CsMgCl3 (P63/mmc) by r2SCAN+rVV10 shifted to the HSE06 gap => refractive index at long wavelengths 1.68, electronic permittivity 2.82, refractive index at 589 nm 1.70, birefringence at long wavelengths 0.003, birefringence at 589 nm 0.003, Abbe number 53
KAlWO5 (C2/c) by r2SCAN shifted to the HSE06 gap => refractive index at long wavelengths 2.01, electronic permittivity 4.03, refractive index at 589 nm 2.08, birefringence at long wavelengths 0.057, birefringence at 589 nm 0.067, Abbe number 20
C14H14IN3 (P-1) by r2SCAN+rVV10 shifted to the HSE06 gap => refractive index at long wavelengths 1.93, electronic permittivity 3.74, refractive index at 589 nm 2.08, birefringence at long wavelengths 0.540, birefringence at 589 nm 0.729, onset of direct absorption at 1 per μm 2.51 eV
BiTiO3Cl (C2/m) by r2SCAN shifted to the HSE06 gap+SOC => refractive index at long wavelengths 2.31, electronic permittivity 5.32, refractive index at 589 nm 2.41, birefringence at long wavelengths 0.140, birefringence at 589 nm 0.166, Abbe number 16
RaTe2 (I4/mcm) by r2SCAN+rVV10 shifted to the HSE06 gap => refractive index at long wavelengths 2.64, electronic permittivity 6.94, refractive index at 589 nm 3.10, birefringence at long wavelengths 0.465, birefringence at 589 nm 0.738, onset of direct absorption at 1 per μm 1.98 eV
Li4P2O8·4H2O (P2_1/c) by r2SCAN shifted to the HSE06 gap => refractive index at long wavelengths 1.50, electronic permittivity 2.25, refractive index at 589 nm 1.51, birefringence at long wavelengths 0.051, birefringence at 589 nm 0.055, Abbe number 78
Ca2AgO2(AsO4) (Cmc21) by r2SCAN shifted to the HSE06 gap => refractive index at long wavelengths 1.93, electronic permittivity 3.73, refractive index at 589 nm 2.02, birefringence at long wavelengths 0.354, birefringence at 589 nm 0.458, Abbe number 12
Na2FeAtO6 (P2_1/c) by r2SCAN+U shifted to the HSE06 gap => refractive index at long wavelengths 2.54, electronic permittivity 6.47, refractive index at 589 nm 3.33, birefringence at long wavelengths 0.112, birefringence at 589 nm 0.093, onset of direct absorption at 1 per μm 1.77 eV
YBiO2I2 (P4mm) by r2SCAN+rVV10 shifted to the HSE06 gap => refractive index at long wavelengths 2.40, electronic permittivity 5.77, refractive index at 589 nm 2.53, birefringence at long wavelengths 0.162, birefringence at 589 nm 0.198, Abbe number 14
Ti2N2BrCl (Pmm2) by r2SCAN+rVV10 shifted to the HSE06 gap => refractive index at long wavelengths 2.65, electronic permittivity 7.04, refractive index at 589 nm 2.81, birefringence at long wavelengths 0.553, birefringence at 589 nm 0.736, onset of direct absorption at 1 per μm 1.60 eV
YNbON2 (P1) by r2SCAN shifted to the HSE06 gap => refractive index at long wavelengths 2.80, electronic permittivity 7.83, refractive index at 589 nm 3.04, birefringence at long wavelengths 0.265, birefringence at 589 nm 0.350, onset of direct absorption at 1 per μm 2.79 eV
Na3ThBr7 (Cm) by r2SCAN+rVV10 shifted to the HSE06 gap => refractive index at long wavelengths 1.75, electronic permittivity 3.07, refractive index at 589 nm 1.79, birefringence at long wavelengths 0.006, birefringence at 589 nm 0.007, Abbe number 29